Computed values

crystal & space group & method & result \\
\hline
IrAl₃ & P6₃/mmc & r2SCAN & α²F-weighted log-average phonon energy from r2SCAN 13.5 meV; defect-free London length λL with the r2SCAN functional 73 nm; intrinsic coherence length ξ0 from r²SCAN 229 nm; r2SCAN superconducting gap anisotropy on the Fermi surface 125 %; λ⟨ω²⟩ (r2SCAN) 245 meV² \\
BaPtGe₃ & I4mm & r2SCAN & α²F-weighted log-average phonon energy from r2SCAN 14.2 meV; defect-free London length λL with the r2SCAN functional 50 nm; intrinsic coherence length ξ0 from r²SCAN 2853 nm; λ⟨ω²⟩ (r2SCAN) 107 meV² \\
CrSi2-type niobium digermanide & - & r2SCAN & α²F-weighted log-average phonon energy from r2SCAN 20.0 meV; defect-free London length λL with the r2SCAN functional 74 nm; intrinsic coherence length ξ0 from r²SCAN 49 nm; r2SCAN superconducting gap anisotropy on the Fermi surface 22 %; λ⟨ω²⟩ (r2SCAN) 324 meV² \\
SrPd2Ge2 & I4/mmm & r2SCAN & α²F-weighted log-average phonon energy from r2SCAN 9.1 meV; defect-free London length λL with the r2SCAN functional 48 nm; intrinsic coherence length ξ0 from r²SCAN 150 nm; r2SCAN superconducting gap anisotropy on the Fermi surface 49 %; λ⟨ω²⟩ (r2SCAN) 117 meV² \\
AuCu3-type ScIn₃ & Pm-3m & r2SCAN & α²F-weighted log-average phonon energy from r2SCAN 12.5 meV; defect-free London length λL with the r2SCAN functional 39 nm; intrinsic coherence length ξ0 from r²SCAN 574 nm; r2SCAN superconducting gap anisotropy on the Fermi surface 17 %; λ⟨ω²⟩ (r2SCAN) 127 meV² \\